- Pd8LuLa3Cd4 [R-3m, rhombohedral]: PET-OMat-S (machine-learned potential) (remark: without LO-TO splitting) maximum zone-center phonon frequency (no LO-TO splitting) 177 1/cm